DFT results

Boltzmann equation in r²SCAN+U, with K's mass set to 14.5 run on potassium cuprate(III) (KCuO2) (space group #63), temperature: 300, mass of: K, mass: 14.5 finished: relative coherence contribution to the lattice thermal conductivity at 300 K (BTE, r2SCAN+U, mass of one element modified) = 3.89 %, four-phonon scattering fraction for heat-carrying phonons at 300 K (BTE, r2SCAN+U, one element's mass changed) = 15.8 %, mean free path above which phonons carry half of the heat at 300 K (Boltzmann transport equation, r²SCAN+U, altered mass for one element) = 14.1 nm, lattice thermal conductivity along the a axis at 300 K from the Boltzmann transport equation using r²SCAN+U, with the mass of one element altered = 2.47 W m-1 K-1, lattice thermal conductivity along the b axis at 300 K (BTE, r2SCAN+U) with the atomic mass of one element modified = 3.82 W m-1 K-1, phonon thermal conductivity in the c direction at 300 K from the BTE with r2SCAN+U force constants and an artificial mass for one element = 16.20 W m-1 K-1
Boltzmann equation in r²SCAN+U, with Rb's mass set to 204.4 run on Cs1 O24 Rb1 Ti4 V6 (space group #148), temperature: 300, mass of: Rb, mass: 204.4 finished: relative coherence contribution to the lattice thermal conductivity at 300 K (BTE, r2SCAN+U, mass of one element modified) = 62.82 %, four-phonon scattering fraction for heat-carrying phonons at 300 K (BTE, r2SCAN+U, one element's mass changed) = 24.0 %, mean free path above which phonons carry half of the heat at 300 K (Boltzmann transport equation, r²SCAN+U, altered mass for one element) = 1.2 nm, lattice thermal conductivity along the a axis at 300 K from the Boltzmann transport equation using r²SCAN+U, with the mass of one element altered = 1.32 W m-1 K-1, lattice thermal conductivity along the b axis at 300 K (BTE, r2SCAN+U) with the atomic mass of one element modified = 1.32 W m-1 K-1, phonon thermal conductivity in the c direction at 300 K from the BTE with r2SCAN+U force constants and an artificial mass for one element = 1.44 W m-1 K-1